First-principles data

formula & symmetry & case & theory & remark & cleavage energy [J/m²] \\
\hline
3R-MoS2 & R3m & sheet, 4 layers & PBE+D3(BJ) & - & 0.6 \\
Cd2I3Cl & R-3m & sheet, 3 layers & SevenNet-l3i5+D3(BJ) (machine-learned potential) & - & 0.2 \\
ordered WS$_{1.5}$Te$_{0.5}$ & Pmn2$_{1}$, #31 & two-dimensional structure, layer count 2 & PBE+D3(BJ) & - & 0.7 \\
SnPt$_{4}$Se$_{10}$ & C2/m, #12 & two-dimensional structure, layer count 2 & PBE+D3(BJ) & - & 0.6 \\
ordered Sn$_{0.5}$Ge$_{0.5}$S & Pmc2$_{1}$, #26 & two-dimensional structure, layer count 2 & rev-vdW-DF2 & - & 0.6 \\
delta-GaSe & P6$_{3}$mc, #186 & two-dimensional structure, 1-layer & PBEsol+D3(BJ) & - & 0.5 \\
GeSb$_{2}$Te$_{4}$ & R3m, #160 & two-dimensional structure, 1-layer & rev-vdW-DF2 & doubtful & 0.3 \\
3R-NbS$_{2}$ & - & two-dimensional structure, layer count 3 & PBE+D3(BJ) & - & 0.6 \\
CaAsTe$_{3}$ & R-3, #148 & two-dimensional structure, layer count 2 & PBE+D3(BJ) & - & 0.3 \\
SnPtSSe$_{3}$ & Pm, #6 & two-dimensional structure, layer count 4 & PET-OMat-S+D3(BJ) (machine-learned potential) & - & 0.5 \\
TiS$_{2}$ & P6$_{3}$/mmc, #194 & two-dimensional structure, layer count 2 & DFT-LDA & - & 0.3 \\
TiSnSe$_{4}$ & C2/m, #12 & two-dimensional structure, 1-layer & PBE+D3(BJ) & - & 0.4 \\
Ge$_{2}$P$_{2}$Te & P-3m1, #164 & two-dimensional structure, layer count 2 & DFT-LDA & doubtful & 0.5 \\
graphite (C) & P6$_{3}$/mmc, #194 & two-dimensional structure, 1-layer & rev-vdW-DF2 & - & 0.4 \\
Pt3Se5S & R3 & sheet, 1 layer & PBE+D3(BJ) & - & 0.6 \\
WSSe & P-3m1 & sheet, 5 layers & PET-MAD-S 1.6+D3(BJ) (machine-learned potential) & - & 0.5 \\